Simulation summary

delta′-Al3Li, structure optimized with r2SCAN by LAK → ballistic conductance per unit area across the (001) plane 0.897 ×10¹⁵ S/m², ballistic conductance per unit area across the (110) plane 0.904 ×10¹⁵ S/m², ballistic conductance per unit area across the (111) plane 0.880 ×10¹⁵ S/m²
NiAs-type IrSn by RPBE + Boltzmann transport (remark: the same calculation in r2SCAN missed its lab check) → ρph along the a axis at 673 K 20.1 micro-ohm cm, phonon-limited electrical resistivity along c at 673 K 43.5 micro-ohm cm, ρph,avg at 673 K (average over directions) 24.5 micro-ohm cm
gas-phase oxidative addition of N2H4 to RhCl(CO)2 to form Rh(NH2)2Cl(CO)2 by r2SCAN-D4//ωB97X-D3(BJ) (remark: the same calculation in ωB97M-V missed its lab check on transition metals' reaction enthalpies) → reaction enthalpy ΔHr (298 K) -66.2 kJ/mol
CdPd3O4 [Pm-3n, #223], structure optimized with r2SCAN by r2SCAN + Boltzmann transport with a constant relaxation time (remark: this method missed its lab check on Hall coefficients for a constant mean free path; it has a gap, or nearly one, in some functional, so may be no metal; the mean Hall coefficient's sign depends on the scattering that is assumed) → ordinary low-field Hall coefficient RH at 295 K (negative for electrons) 15.1 ×10⁻¹⁰ m³/C
one H2 molecule on free-standing graphene with a six-atom hole (one ring) by r2SCAN+rVV10 (remark: r2SCAN+rVV10 missed its lab check on the few such cases measured; the molecule can also react with the sheet) → E_ads (physisorption, negative = bound) -0.045 eV
decomposition SiH2F2* → SiHF2* + H* over MnP-structured RhSi (011), Si termination, axes b < a < c by optB88-vdW//rev-vdW-DF2 (remark: not checked against measurements) → reaction energy relative to isolated adsorbed species, without coadsorbate interactions -0.91 eV
Rh [Fm-3m], in uniaxial strain normal to (111), lateral lattice held by DFT-r2SCAN (remark: run without spin, though a magnetic state lies lower at the highest stress) → true axial stress σt under 1.2% tensile strain 6.18 GPa, true axial stress σt under 3% tensile strain 14.3 GPa, true axial stress σt under 6% tensile strain 24.8 GPa, true axial stress σt under 9% tensile strain 32.2 GPa
near-interface V_O, SiO2 on Si-strained Si0.75Ge0.25(001), 0.9 Å into the Si0.75Ge0.25 from interface 1, total charge 0, reaction: Si-Si + H2 → Si-H + H-Si by r2SCAN+rVV10 (remark: one path at one site in one model; not checked against measurements) → reverse energy barrier 2.01 eV